Simulation summary

crystal  system  method  remark  result
bare Cu(111)  ordered monolayer of the phosphonic acid C11H25O3P (R-PO(OH)2 → RPO3H* + ½ H2, R = undecyl)  r2SCAN+rVV10 on rev-vdW-DF2 geometries  not checked against measurements; a small difference, which magnifies errors  energy change per molecule added on taking the packing density from 3.64 to 4.55 per nm² (negative if energy is released) -2.3 eV; energy change per molecule added on taking the packing density from 4.55 to 5.21 per nm² (negative if energy is released) -2.7 eV
bare W(110)  inhibitor layer of (diethylamino)trimethylsilane (bound by SiMe3(NEt2) → SiC7H18N* + ½ H2), 1.48 nm² cell  r2SCAN+rVV10  this method missed its lab check on layers' densities and losses  differential adsorption reaction energy per molecule, 0 → 0.7 molecules/nm² (negative = exothermic) -1.52 eV; differential adsorption reaction energy per molecule, 0.7 → 1.3 molecules/nm² (negative = exothermic) -1.29 eV; differential adsorption reaction energy per molecule, 1.3 → 2 molecules/nm² (negative = exothermic) -1.22 eV